Calculations on Zn(Al)-C(O) in sapphire (alumina) (charge 0, spin 1/2, about C1 symmetry, nucleus: O with 3 Al at 1.82 to 2.03 Å and 1 Zn at 2.11 Å, 2.55 Å from the atom with the most spin) with HSE06 (remark: this charge is never the stable one) yield a ¹⁷O principal hyperfine coupling constant (smallest in magnitude) of -23.5 MHz, an intermediate-magnitude principal value of the ¹⁷O hyperfine tensor of -23.7 MHz, a ¹⁷O HFC principal value Aii (greatest in magnitude) of -57.7 MHz and a core-polarization contribution to the ¹⁷O isotropic hyperfine coupling constant of 9.00 MHz.
With HSE06, we obtain for Ta(Zr)-Cl(O) in monoclinic zirconia in P2₁/c (charge -1, spin 1/2, on the O site with 3 Zr at a mean 2.09 Å, about C1 symmetry, nucleus: O with 3 Zr at 2.08 to 2.27 Å and 1 Ta at 2.16 Å, 2.16 Å from the atom with the most spin) (remark: this charge is never the stable one) a ¹⁷O principal hyperfine coupling constant (smallest in magnitude) of 2.05 MHz, an intermediate-magnitude principal value of the ¹⁷O hyperfine tensor of 7.14 MHz, a ¹⁷O HFC principal value Aii (greatest in magnitude) of -8.27 MHz and a core-polarization contribution to the ¹⁷O isotropic hyperfine coupling constant of 1.90 MHz.